Simulation summary

| crystal | space group | case | theory | E_vac − E_CBM [eV] |
|---|---|---|---|---|
| sodium tin bromide | Cmc2_1, no. 36 | two-dimensional crystal, N = 2 layers | HISS | 3.8 |